Computed values

Task: estimate the r²SCAN result for TiGe2O6 (space group C2/c) (at 300 K).
Answer: heat-carrier mean free path (median) 6.2 nm, median group velocity v$_g$ of the heat carriers 2.8 km/s and median phonon scattering time for heat-carrying modes 2.6 ps

Q: What does r²SCAN give for olivine-type NaTmGeO$_4$ (at 300 kelvin)?
A: The heat-carrier mean free path (median) is 42 nm, the median group velocity v$_g$ of the heat carriers is 2.7 km/s and the median phonon scattering time for heat-carrying modes is 15 ps.